Computed values

| crystal | symmetry | method | remark | result |
|---|---|---|---|---|
| Ge<sub>3</sub>Te<sub>2</sub>Se | C2/m | HSE06 + SOC | - | equilibrium electron-hole pair density of the undoped crystal at 300 K 3.2e+15 per cm³; equilibrium electron-hole pair density of the undoped crystal at 600 K 4.8e+17 per cm³; equilibrium electron-hole pair density of the undoped crystal at 900 K 5.1e+18 per cm³ |
| SrCuAs | P63/mmc | HSE06 + SOC | - | equilibrium electron-hole pair density of the undoped crystal at 300 K 1.3e+15 per cm³; equilibrium electron-hole pair density of the undoped crystal at 600 K 4.5e+17 per cm³; equilibrium electron-hole pair density of the undoped crystal at 900 K 4.4e+18 per cm³ |
| BeSiAsP | Cc | r2SCAN + SOC | - | equilibrium electron-hole pair density of the undoped crystal at 600 K 2.3e+14 per cm³; equilibrium electron-hole pair density of the undoped crystal at 900 K 3.2e+16 per cm³ |
| hexagonal Li3P | P63/mmc | r2SCAN + SOC | The undoped crystal's own electrons and holes change the coefficient by 10 μV/K or more up to 10¹⁸ per cm³ at 900 K, and the second set's often at heavier doping and lower temperature too. Those values hang on the gap, and on giving electrons and holes the same relaxation time. r2SCAN usually makes a gap too narrow. HSE06 gives these bands a gap of 1.28 eV | equilibrium electron-hole pair density of the undoped crystal at 600 K 1.7e+15 per cm³; equilibrium electron-hole pair density of the undoped crystal at 900 K 1.1e+17 per cm³ |